HISS+SOC predicts that the (10-10) surface of AlGa2Sb3 [P63mc] (d_slab = 11.2 Å) has a calculated lowest direct band-gap energy E_dir of 1.135 eV.
rev-vdW-DF2 gives a thin film exposing the (010) face of Au4PdSc (thickness ≈ 9 Å, indices referred to the ordered cell, Ag substituted for the outermost Au) a calculated band gap of 0.00 eV.
DFT (PBEsol) predicts that a neutral W-on-Mo antisite (WMo) (site 3 of 3) in Mo5W7 [Cmmm] (24-site supercell) has a density of states within about 0.4 eV of the Fermi energy of 0.555 states/eV per atom.
r²SCAN+D3(BJ)-ATM predicts that CaPd2Ga3 [P6/mmm] has a density of states within about 0.4 eV of the Fermi energy of 0.406 states/eV per atom.
PET-OMAD-S (machine-learned potential) gives Ca2PN3 [Cmce] an average volume per atom of 12.4 A^3/atom.
r²SCAN+D3(BJ) gives a neutral As vacancy (VAs) in BiK3As6Se12 [P-3] (44-site supercell) a total magnetization of the cell of 1 μB and a largest local spin magnetic moment μ_spin of 0.271 μB.
SevenNet-0 (machine-learned potential) predicts that Pd8VTi2 [C2/m] (remark: doubtful: it relaxed to a cell whose proportions differ from the given one's by over 8%) has a formation energy per atom of -0.51 eV atom⁻¹.
DFT (PBEsol) predicts that a neutral Sn-on-Ca antisite (SnCa) in Sn8CoCa2 [P4/mmm] (33-atom host supercell, chemical potentials taken from the elemental phases) has an E_f of 2.11 eV.